Computed values

compound, symmetry, method, shear modulus [GPa], Young's modulus [GPa]
AgTlCs2F6, #225, r2SCAN+rVV10, 17, 46
Co5Pt7, Cm, r²SCAN, 86, 229
NiAs-type SnIr, #194, r²SCAN, 63, 169
Bi2TlF7, #14, r²SCAN, 14, 35
GaV3N, #63, r²SCAN, 95, 236
Ga3Ni4Mn, #123, r²SCAN, 44, 121
strontium tellurite (SrTeO3), #11, r²SCAN, 22, 59
Ag3Hf2F14, P-1, r²SCAN, 21, 52
PdMnAs, #189, r²SCAN, 18, 51
Ni3CuO4, #65, r2SCAN+U, 90, 235
GaSr2LiAs2F2, #115, r²SCAN, 37, 91
CaMo2O4, Fd-3m, r2SCAN+U+rVV10, 22, 63
GaCuMn, #74, r²SCAN, 78, 189
W2Si, #70, r²SCAN, 162, 412
ZnHg2TeS2, #36, r2SCAN+rVV10, 18, 49
CaKAsO4, #63, r²SCAN, 39, 100
La2O, #123, r²SCAN, 29, 77
Ni2LaCa, #38, r²SCAN, 19, 51
ordered Mg0.75Zn0.25, #194, r²SCAN, 24.4, 62.4
LiNbO3-type InFeO3, #161, r2SCAN+U, 78, 206
Li2MnTeO6, R3, r2SCAN+U, 118, 283
Cs2RbAu3As2, R-3m, r2SCAN+rVV10, 6, 17
Be3ZnO4, #121, r²SCAN, 115, 289
Rb4H4Te2O10·10H2O, #2, r2SCAN+rVV10, 11, 30
Cu2OF2, #70, r2SCAN+U, 15, 40
MnPt7, Fm-3m, r²SCAN, 69, 191
Sn3Co2Fe, #51, r²SCAN, 53, 135
Ba2SeO5, #42, r²SCAN, 19, 49
AlHf2Si2, #71, r²SCAN, 88, 221
Nb2HfC3, #164, r²SCAN, 212, 511
InZn3CuS5, #1, r²SCAN, 32, 84
Rh5Fe2Ge, #55, r²SCAN, 96, 252